{"compound": "a-SiO2 (4.1 OH/nm²)", "system": "reaction O-H* + LaCp3 → O-La(C5H5)2* + CpH (LaCp3 = tris(cyclopentadienyl)lanthanum), 1.45 nm² surface unit cell, gas-phase pressure of 10 Pa", "method": "transition-state theory on rev-vdW-DF2//r2SCAN+rVV10", "remark": "this method missed its lab check on sticking probabilities; one patch of a glass that a learned potential made; the slab has a lower form", "Arrhenius activation energy for reaction from the adsorbed state (250 °C) [eV]": 0.56, "log10(k/s⁻¹) from the adsorbed state at 250 °C": 7.1, "decadic logarithm of the reverse reaction rate constant, k in s⁻¹, at 250 °C": 6.0, "log10 of the reaction probability per impingement at T = 250 °C": 0.0}
{"compound": "a-Si3N4 slab terminated by NH2 (4.3 nm⁻²) and NH (4.3 nm⁻²)", "system": "reaction NH2* + CF3COOH → O2CCF3* + NH3, 1.16 nm² surface unit cell, gas-phase pressure of 10 Pa", "method": "transition-state theory on HSE06-D3(BJ)//r2SCAN+rVV10", "remark": "r2SCAN+rVV10 missed its lab check on sticking probabilities; its edge-sharing tetrahedra may be unusually reactive; one patch of a glass that a learned potential made; the slab has a lower form", "Arrhenius activation energy for reaction from the adsorbed state (250 °C) [eV]": 0.69, "log10(k/s⁻¹) from the adsorbed state at 250 °C": 5.9, "decadic logarithm of the reverse reaction rate constant, k in s⁻¹, at 250 °C": 2.1, "log10 of the reaction probability per impingement at T = 250 °C": -3.3}